DFT results

| Compound | Case | Method | Remark | Result |
|---|---|---|---|---|
| diffusion of the interstitial O along the coincidence interface of RuAl(110) with N-terminated TiN(111) | commensurate 13:21 interface supercell, rotated 11.3°, TiN strained 1.7%/-1.2% | r2SCAN | this method missed its lab check; an idealized interface; metastable, as the host can rebuild around the defect | segregation energy from the same defect in bulk RuAl (negative if bound) -0.61 eV |
| reaction CoCp(CO)2* → Co(CO)2* + (Cp)* on Co/Si-terminated CoSi(100) precovered with 5.1 I per nm² | supercell area of 1.56 nm² | harmonic transition-state theory on rev-vdW-DF2 | this method missed its lab check on clean surfaces' barriers; DFT didn't follow the whole path; may be too fast, as any rise to the separated fragments isn't counted | log10 of the forward rate constant in s⁻¹ (200 °C) -1.2; log10 of the forward rate constant in s⁻¹ (300 °C) 1.3; log10 of the forward rate constant in s⁻¹ (400 °C) 3.1; log10 of the reaction probability per collision from the gas (300 °C, if the layer doesn't block it) -13.6 |
| gallium mononitride | pair made of a Ga vacancy defect and an In dopant on a Ga site, charge -1, spin 1, about Cs symmetry, nucleus: Ga with 4 N at 1.92 to 1.95 Å, 1.93 Å from the atom with the most spin, mean of 2 alike | DD-PBE0 on HSE06 geometries | the isotropic part lacks core polarization | isotropic ⁶⁹Ga hyperfine coupling a -45.9 MHz; axial ⁶⁹Ga hyperfine coupling b (A∥ = a + 2b) 1.74 MHz |
| a-HfOF2 | reaction Hf* + 4 F* + 2 Hacac(g) → Hf vacancy + HfF2(acac)2(g) + 2 HF(g) at a top Hf atom (originally bonded to 6 F), 1.39 nm² supercell | HSE06-D3(BJ)//r2SCAN+rVV10 | r2SCAN+rVV10 missed its lab check on which materials etch; one site of one small amorphous model | overall reaction energy per atom removed 1.99 eV |